Simulation summary

CN3V4 [#156]
functional: GGA-PBE
average volume per atom: 10.9 Å³/atom

AlGaSe8V2 [#5]
functional: CHGNet 0.3.0 (machine-learned potential)
average volume per atom: 28.6 Å³/atom